{"compound": "triclinic C16H22O8", "space_group": "P-1", "system": "at p = 1 GPa", "method": "evGW@r2SCAN", "calculated electronic band gap [eV]": 6.17}